1. NbSi2 [P6222], interstitial Na: optB86b-vdW on r²SCAN geometries (remark: not checked against measurements; it pushes an atom of Si off its site) solution energy of Na relative to bulk Na 5.88 eV
2. hydroxylated α-cristobalite SiO2(101) (single silanols, 4.9 OH/nm²), reaction O-SiH2(NEt2)* + N2H4 → O-SiH2(NHNH2)* + HNEt2 (co-reactant's ligand exchange; following O-H* + SiH2(NEt2)2 → O-SiH2(NEt2)* + HNEt2; the grafted Si is bonded to one O of the surface), calculated in a cell of 1.63 square nanometers: HSE06-D3(BJ)//r²SCAN+rVV10 with a CCSD(T) cluster correction (remark: not checked against measurements; the by-product is still bonded) ΔE_rxn from separated reactants to products still adsorbed on the surface -0.05 eV, desorption energy of the gas-phase product 0.20 eV
3. MgO [Fm-3m], Sc on Mg's site next to Ti on Mg's site, charge +1, spin 1, about C2v symmetry, nucleus: O with 6 Mg at 2.08 to 2.11 Å, 4.7 Å from the atom with the most spin, mean of 2 alike: PBEsol on HSE06 geometries ¹⁷O isotropic hyperfine coupling constant -0.71 MHz, ¹⁷O dipolar hyperfine coupling T (A∥ = a_iso + 2T) -0.15 MHz, ¹⁷O quadrupolar coupling constant CQ 0.19 MHz, local spin population from Voronoi analysis 0.001 electrons
4. step C2H2* → CHC* + H* on Si-precovered CsCl-type RuSi(110) (Ru/Si termination, 14.4 Si nm⁻²), 0.97 nm² of surface per periodic cell: RPBE//rev-vdW-DF2 (remark: the barrier may be too high, as the path starts above the reactants' lowest state; the surface itself rearranges; the barrier may be too low, as DFT didn't follow the whole path) saddle-point energy with respect to the gaseous reactant 0.23 eV, change in transition-state energy from the clean surface, with both energies relative to the gas 0.07 eV